clean Si(001)-2×1, reaction SiH4(g) → SiH3* + H* (dissociative adsorption) at neighbouring atoms of two dimers in one row (bare Si and bare Si), 2.36 nm² cell
functional: r2SCAN+rVV10
zero-point correction to the activation barrier (from the adsorbed state): -0.05 eV
zero-point correction to the transition-state energy (relative to the separated reactants): -0.01 eV
zero-point correction to the adsorption energy before reaction: 0.04 eV